DFT-r2SCAN gives neptunium germanide (NpGe3) in P4/mmm, #123 a formation energy ΔE_cp relative to the most competing phases of 22 meV atom⁻¹ and an electronic density of states at the Fermi level N(E_F) of 0.61 per eV per atom.

DFT-r2SCAN predicts that Rb2Pt3Tl5 intermetallic in P6/mmm, #191 has a formation energy ΔE_cp relative to the most competing phases of 8 meV atom⁻¹ and an electronic density of states at the Fermi level N(E_F) of 0.31 per eV per atom.

DFT-r2SCAN predicts that IrCu7 in Fm-3m has a formation energy ΔE_cp relative to the most competing phases of 26 meV atom⁻¹ and an electronic density of states at the Fermi level N(E_F) of 0.43 per eV per atom.

DFT-r2SCAN gives Rh7Ga8 intermetallic in Pm-3m, #221 a formation energy ΔE_cp relative to the most competing phases of 22 meV atom⁻¹ and an electronic density of states at the Fermi level N(E_F) of 0.28 per eV per atom.

optB86b-vdW predicts that thallium bismuth chloride (TlBiCl6) in C2/m, #12 has a formation energy ΔE_cp relative to the most competing phases of 24 meV atom⁻¹.

DFT-r2SCAN predicts that Re2ScBC in Cmcm, #63 has a formation energy ΔE_cp relative to the most competing phases of 40 meV atom⁻¹ and an electronic density of states at the Fermi level N(E_F) of 0.31 per eV per atom.

DFT-r2SCAN predicts that ZnCdGeO4 in I212121, #24 has a formation energy ΔE_cp relative to the most competing phases of 43 meV atom⁻¹.

r2SCAN+rVV10 gives Cu3I2Cl in Pnma, #62 a formation energy ΔE_cp relative to the most competing phases of 46 meV atom⁻¹.

r2SCAN+rVV10 gives ThClF3 in Pnma, #62 a formation energy ΔE_cp relative to the most competing phases of -14 meV atom⁻¹.

r2SCAN+rVV10 gives AlKPH in P3m1, #156 a formation energy ΔE_cp relative to the most competing phases of 7 meV atom⁻¹.

DFT-r2SCAN predicts that scandium oxyfluoride in Fdd2, #43 has a formation energy ΔE_cp relative to the most competing phases of 18 meV atom⁻¹.

DFT-r2SCAN predicts that lithium aluminum tungsten oxide (LiAlW2O8) in C2/c, #15 has a formation energy ΔE_cp relative to the most competing phases of -17 meV atom⁻¹.

r2SCAN+rVV10 gives UTaO5F in P-1 a formation energy ΔE_cp relative to the most competing phases of 30 meV atom⁻¹.

DFT-r2SCAN predicts that aluminum selenite in P63/m, #176 has a formation energy ΔE_cp relative to the most competing phases of -12 meV atom⁻¹.

DFT-r2SCAN predicts that PrHoAl4 in P6/mmm has a formation energy ΔE_cp relative to the most competing phases of 28 meV atom⁻¹.

DFT-r2SCAN gives nickel palladium antimonide (Ni3Pd2Sb6) in P-3m1, #164 a formation energy ΔE_cp relative to the most competing phases of 36 meV atom⁻¹ and an electronic density of states at the Fermi level N(E_F) of 0.42 per eV per atom.

DFT-r2SCAN gives barium lanthanum aluminum germanide (BaLa3Al4Ge2) in Amm2, #38 a formation energy ΔE_cp relative to the most competing phases of 37 meV atom⁻¹ and an electronic density of states at the Fermi level N(E_F) of 0.33 per eV per atom.

DFT-r2SCAN predicts that barium rhodium aluminum arsenide (BaRh4Al2As2) in I4/mmm, #139 has a formation energy ΔE_cp relative to the most competing phases of 48 meV atom⁻¹.

r2SCAN+rVV10 predicts that CuSiBS4 in I-4, #82 has a formation energy ΔE_cp relative to the most competing phases of 78 meV atom⁻¹.

DFT-r2SCAN predicts that HfPd2Zn intermetallic in I4/mmm, #139 has a formation energy ΔE_cp relative to the most competing phases of -1 meV atom⁻¹ and an electronic density of states at the Fermi level N(E_F) of 0.27 per eV per atom.

r2SCAN+rVV10 gives iridium cadmium boride (Ir4Cd2B3) in Pmm2, #25 a formation energy ΔE_cp relative to the most competing phases of 19 meV atom⁻¹ and an electronic density of states at the Fermi level N(E_F) of 0.23 per eV per atom.

r2SCAN+rVV10 gives Rb5TeCl3 in P4/nmm, #129 a formation energy ΔE_cp relative to the most competing phases of 27 meV atom⁻¹.

r2SCAN+rVV10 predicts that Zr12P13Se11 in Pmm2, #25 has a formation energy ΔE_cp relative to the most competing phases of 49 meV atom⁻¹ and an energy of cohesion of 5.37 eV atom⁻¹.

DFT-r2SCAN predicts that Ba3Te2O9 in P63/mmc has a formation energy ΔE_cp relative to the most competing phases of -13 meV atom⁻¹.